Computed values

PBE+D3(BJ)+SOC predicts that the hexagonal close-packed Lu(0001) surface (film thickness 16.4 Å) has a work function Φ of 3.35 eV. Measurements on Lu (hcp, P63/mmc) find a work function of 3.3 eV.
GGA-PBE predicts that Co2CuAu3In6 (P2/m) (remark: doubtful) has a net spin moment of 0.15 Bohr magnetons per atom.
SCAN predicts that a (100)-oriented film of MoPt (film thickness ca. 11 Å, {0001} surface in the underlying hexagonal setting) has a work function Φ of 5.21 eV.
r²SCAN predicts that a neutral Se_S center (next to 2 Mg and 4 Pb) in Mg₂Pb₂SSe₃ (P1, triclinic) (relative to the pure elements, supercell of 32 atoms) has a defect formation energy of 0.14 eV.
GGA-PBE predicts that the monoclinic HfO₂(001) surface (film thickness 5.3 Å) has a conduction band minimum below the vacuum level of 2.75 eV. As measured, HfO2 (phase not stated) has an electron affinity of 2.5 eV.
WC gives ordered Hf₀.₅Ti₀.₅Si (P2₁/m, monoclinic) (remark: doubtful: it includes the strain energy of another functional's geometry) an E_f of -0.85 eV per atom.
DFT-LDA gives the hexagonal-diamond Ge(11-20) surface (P6₃/mmc, hexagonal) (6.0 Å slab, dangling bonds saturated with H) a calculated lowest direct bandgap of 2.344 eV.
DFT-LDA predicts that a neutral V_O center in SiO₂ (P3₁21, trigonal) (Si-rich limit, 27-atom supercell) has a defect formation energy of 1.07 eV.